Formula	Space group	Functional	Spectral width of the indefinite-permittivity range [eV]	Mean interband ε″ (800–2500 nm)
monoclinic intermetallic Ca$_2$In$_3$Sn$_4$	C2/m	r²SCAN	0.00	55
orthorhombic intermetallic MgInGa$_2$	Cmcm	r²SCAN	0.00	43
LaAg3	Pmmn	r²SCAN	0.00	42
rhombohedral intermetallic Mg$_2$Ni$_3$Sn	R$\bar{3}$m	r²SCAN	0.00	47